{"formula": "Al3PAs2", "sg": "P3m1", "xc": "r2SCAN+rVV10", "elastic stiffness c13 [GPa]": 41.38, "elastic stiffness c33 [GPa]": 163.4, "elastic stiffness c44 [GPa]": 41.10, "Poisson's ratio ν_H in the Hill approximation": 0.261, "Vickers hardness (empirical model) [GPa]": 7.052, "longitudinal acoustic velocity (polycrystalline average) [km/s]": 6.610}
{"formula": "AlInO3", "sg": "R-3", "xc": "DFT (PBEsol)", "elastic stiffness c13 [GPa]": 116.9, "elastic stiffness c33 [GPa]": 317.3, "elastic stiffness c44 [GPa]": 81.77, "Poisson's ratio ν_H in the Hill approximation": 0.301, "longitudinal acoustic velocity (polycrystalline average) [km/s]": 7.323, "S-wave velocity of the polycrystalline material [km/s]": 3.908}
{"formula": "SnGeC14", "sg": "P-42m", "xc": "GFN1-xTB (tight binding)", "elastic stiffness c13 [GPa]": 251.8, "elastic stiffness c33 [GPa]": 614.4, "elastic stiffness c44 [GPa]": 263.5}
{"formula": "δ2-MoN", "xc": "DFT (PBE)", "elastic stiffness c13 [GPa]": 224.9, "elastic stiffness c33 [GPa]": 571.5, "elastic stiffness c44 [GPa]": 77.40}